Simulation summary

| crystal | space group | theory | result |
|---|---|---|---|
| orthorhombic ScFeGa | Imma | r²SCAN | real permittivity ε′ at 633 nm -2.2; imaginary part of the dielectric constant at a wavelength of 633 nm 16 |
| rhombohedral CsPu(SO4)2 | R-3 | r2SCAN+U | EFG V_zz (Cs) 6.87 ×10²¹ V/m²; EFG asymmetry (Cs) 0.12; absolute value of the nuclear quadrupole coupling constant of cesium 0.570 MHz; highest nuclear quadrupole resonance frequency of cesium 0.122 MHz; EFG V_zz (S) -2.84 ×10²¹ V/m²; EFG asymmetry (S) 0.08 |
| orthorhombic BaMgAuZn2 | Imm2 | r²SCAN | real permittivity ε′ at 633 nm -13; imaginary part of the dielectric constant at a wavelength of 633 nm 9.6 |
| rhombohedral Cs6PaO6 | R-3 | r2SCAN+rVV10 | magnetic moment at the Pa site 0.06 μ_B; magnetic moment at the O site 0.15 μ_B |